Computed values

Formula	Symmetry	System	Functional	Remark	Result
wurtzite AlN	P63mc	Ge on Al's site next to interstitial N, charge +1, spin 1/2, about Cs symmetry, nucleus: N with 4 Al at 1.85 to 1.91 Å, 3.64 Å from the atom with the most spin, mean of 2 alike	PBEsol on HSE06 geometries	-	isotropic ¹⁴N hfcc 3.50 MHz; ¹⁴N anisotropic hyperfine constant b (A∥ = a + 2b) 1.95 MHz; quadrupolar coupling constant C<sub>Q</sub> for nitrogen-14 -0.52 MHz; Voronoi spin population of the atom 0.036 electrons
h-BN	P63/mmc	C on B's site next to a vacancy of N, at the measured lattice, charge -1, spin 1/2, about C1 symmetry, nucleus: N with 3 B at 1.44 to 1.47 Å, 2.83 Å from the atom with the most spin	DD-PBE0 on HSE06 geometries	this charge is never the stable one	isotropic ¹⁴N hfcc 0.68 MHz; ¹⁴N anisotropic hyperfine constant b (A∥ = a + 2b) 1.47 MHz; quadrupolar coupling constant C<sub>Q</sub> for nitrogen-14 -0.71 MHz; Voronoi spin population of the atom 0.026 electrons
wurtzite GaN	P63mc	Mo on Ga's site, charge +2, spin 1/2, about Cs symmetry, nucleus: N with 1 Mo at 1.91 Å and 3 Ga at 2.01 to 2.05 Å, 1.91 Å from the atom with the most spin, mean of 2 alike	r²SCAN on HSE06 geometries	in a test radical the isotropic part was over 25% off the all-electron value	isotropic ¹⁴N hfcc -0.44 MHz; ¹⁴N anisotropic hyperfine constant b (A∥ = a + 2b) 2.03 MHz
β-Si3N4	P63/m	Si on N's site next to Ti on Si's site, charge 0, spin 1/2, on the N site with 3 Si at a mean 1.73 Å, about Cs symmetry, nucleus: N with 3 Si at 1.75 to 1.85 Å and 1 Ti at 2.35 Å, 2.35 Å from the atom with the most spin	r²SCAN on HSE06 geometries	in a test radical the isotropic part was over 25% off the all-electron value	isotropic ¹⁴N hfcc -1.62 MHz; ¹⁴N anisotropic hyperfine constant b (A∥ = a + 2b) -0.36 MHz
zinc-blende GaAs	F-43m	Ga on As's site next to N on As's site, charge +1, spin 1/2, about C1 symmetry, nucleus: N with 4 Ga at 2.03 to 2.07 Å, part of the defect, 3.99 Å from the atom with the most spin	PBEsol on HSE06 geometries	-	isotropic ¹⁴N hfcc -0.23 MHz; ¹⁴N anisotropic hyperfine constant b (A∥ = a + 2b) 0.35 MHz; quadrupolar coupling constant C<sub>Q</sub> for nitrogen-14 -0.22 MHz; Voronoi spin population of the atom 0.004 electrons
sinoite (disilicon dinitride oxide)	-	B–O defect pair (BSi–ON), charge +1, spin 1/2, about C1 symmetry, nucleus: N with 1 B at 1.55 Å and 2 Si at 1.82 to 1.84 Å, with the most spin	r²SCAN on HSE06 geometries	in a test radical the isotropic part was over 25% off the all-electron value	isotropic ¹⁴N hfcc 45.6 MHz; ¹⁴N anisotropic hyperfine constant b (A∥ = a + 2b) 33.4 MHz
monoclinic ZrO2	P21/c	N on O's site next to N on O's site, charge +1, spin 1/2, on the O site with 3 Zr at a mean 2.09 Å and the O site with 3 Zr at a mean 2.09 Å, about C1 symmetry, nucleus: N with 1 N at 1.35 Å and 2 Zr at 2.11 to 2.21 Å, part of the defect and with the most spin	DD-PBE0 on HSE06 geometries	-	isotropic ¹⁴N hfcc 21.2 MHz; ¹⁴N anisotropic hyperfine constant b (A∥ = a + 2b) 28.6 MHz; quadrupolar coupling constant C<sub>Q</sub> for nitrogen-14 -4.11 MHz; Voronoi spin population of the atom 0.573 electrons
hafnium(IV) oxide (HfO<sub>2</sub>)	Pca2<sub>1</sub>	F–N defect pair (FO–NO), charge +1, spin 1/2, on the O site with 3 Hf at a mean 2.10 Å and the O site with 3 Hf at a mean 2.10 Å, about C1 symmetry, nucleus: N with 3 Hf at 2.10 to 2.20 Å, part of the defect and with the most spin	PBEsol on HSE06 geometries	the electron may be partly the host's own	isotropic ¹⁴N hfcc 15.7 MHz; ¹⁴N anisotropic hyperfine constant b (A∥ = a + 2b) 33.5 MHz; quadrupolar coupling constant C<sub>Q</sub> for nitrogen-14 5.48 MHz; Voronoi spin population of the atom 0.760 electrons